Simulation summary

[r2SCAN+rVV10] stepped Si(001)-(2×1) with rebonded SB steps, H-terminated except at the reaction site, reaction AsH3(g) → AsH2* + H* (dissociative adsorption) at the two atoms of the upper terrace's last dimer (bare Si and bare Si), 4.73 nm² surface cell (remark: not checked against measurements): adsorption energy before reaction (negative if bound) = -0.64 eV, reaction energy with the separated reactants as the zero of energy, to the product = -2.48 eV
[r2SCAN ΔSCF on r2SCAN+rVV10 geometries] clean TiN(100) surface, C atom (in C5H2F5O2; bonded to 3 F and C) of reacted hexafluoroacetylacetone (enol) (split into C5H2F5O2 (on Ti) and F (on Ti)), coverage 0.86 × 10¹⁴ cm⁻² (remark: its lab check passed, but had no case like this; other products may be lower): C 1s core-electron binding energy (CEBE) from EF on a scale anchored to one measured line = 292.25 eV
[HSE06] polar o-phase HfO2 with Si replacing 6.25% of the cations plane by plane, in adjacent cation planes normal to its b axis, zero external stress, Hf30Si2O64 periodic cell, one domain, index 1 for the long axis and 3 for the polar axis, pointing along P relative to fluorite (remark: not checked against measurements; the polar phase is strongly distorted; linear only in small strains): 33 component of the piezoelectric stress tensor e = -1.28 C/m², 31 component of the piezoelectric stress tensor e = -1.95 C/m², 32 component of the piezoelectric stress tensor e = -0.73 C/m², 15 component of the piezoelectric stress tensor e = -0.22 C/m², 24 component of the piezoelectric stress tensor e = 0.91 C/m²
[ωB97M-V//ωB97X-D3(BJ)] the gas-phase dissociative electron attachment e⁻ + GeHBr3 → GeBr3⁻ + H (remark: not checked against measurements): thermodynamic threshold (T = 0 K) = -0.74 eV
[harmonic transition-state theory on RPBE//rev-vdW-DF2] the reaction MoF6* + Al* → MoF5* + AlF* on Mo(111) (remark: further bonds break past the saddle): base-10 logarithm of the per-site forward rate constant in s⁻¹ at 200 °C and unit coverages = 1.0, base-10 logarithm of the per-site forward rate constant in s⁻¹ at 300 °C and unit coverages = 2.8, base-10 logarithm of the per-site forward rate constant in s⁻¹ at 400 °C and unit coverages = 4.1, log10 of the reverse rate constant in s⁻¹ at 300 °C, per site at unit coverages = -10.3
[RPBE//r2SCAN+rVV10] hydroxylated m-HfO2(-111) with 2.3 terminal and 2.3 bridging OH groups per nm², reaction O-H* + Ta(NMe2)5 → O-Ta(NMe2)4* + HNMe2 (first ligand exchange), 1.31 nm² surface cell (remark: r2SCAN+rVV10 missed its lab check on barriers; a barrierless path may exist): activation energy from the adsorbed state = 0.17 eV, transition-state energy relative to the separated reactants = 1.39 eV, reverse reaction barrier relative to the adsorbed product state = 0.77 eV, energetic span δE, max(Ej − Ei) with state j after state i, desorption included = 1.39 eV
[ωB97M-V//ωB97X-D3(BJ)] gaseous ReO, name: rhenium monoxide (remark: a ground state's spin is unsure; lacks the spin-orbit correction): ground-state multiplicity = 4
[transition-state theory on ωB97M(2)//PBE0-D3(BJ)] the gas-phase reaction Rh(hfac)3 + H2 → RhH(hfac)2 + Hhfac, hfac: hexafluoroacetylacetonato (remark: not checked against measurements; oxidative addition wasn't searched): log10 of the pseudo-first-order rate coefficient (s⁻¹) at 200 °C under 100 Pa of the co-reactant = -12.2, log10 of the pseudo-first-order rate coefficient (s⁻¹) at 300 °C under 100 Pa of the co-reactant = -9.1, log10 of the pseudo-first-order rate coefficient (s⁻¹) at 400 °C under 100 Pa of the co-reactant = -6.9
[ωB97M-V//r2SCAN+rVV10] AlMe3 adsorbed on fluorinated hexagonal La2O3(0001), with 15.0 F per nm², coverage 0.83 × 10¹⁴ cm⁻², molecular state (remark: not checked against measurements; one of several forms of this termination; the surface is metastable, as it has a lower form): ΔE_ads relative to ½ Al2(CH3)6(g) = -0.95 eV
[DD-RSH-CAM] β-Ga2O3 in C2/m, Nb on Ga's site, on the 4i site with 6 O neighbours at a mean 2.00 Å (remark: a lower state may be missing; less sure for a partly filled d or f shell; the host's gap may be too wide): charge-state transition level (+2/+1) referenced to the VBM = 3.93 eV, charge-state transition level (+2/+1) under the CBM = 1.82 eV, charge-state transition level (+1/0) referenced to the VBM = 5.38 eV, charge-state transition level (+1/0) under the CBM = 0.36 eV
[r2SCAN+rVV10] clean C54-TiSi2(001), HfCl4 adsorbed on a full inhibitor layer of acetic acid (bound by AcOH → C2H3O2* + H*; 3.2 per nm²), 1.57 nm² supercell (remark: not checked against measurements; the slab has a lower form): molecular E_ads, negative for exothermic adsorption = -1.64 eV
[r2SCAN+rVV10] clean Si(001)-2×1, with one C atom just under the site, reaction BH3(g) → BH2* + H* (dissociative adsorption) at the two atoms of one dimer (bare Si and bare Si), 2.36 nm² cell: B–Si distance for the bond formed in the reaction, in the product = 1.94 angstrom, H–Si distance for the bond formed in the reaction, in the product = 1.49 angstrom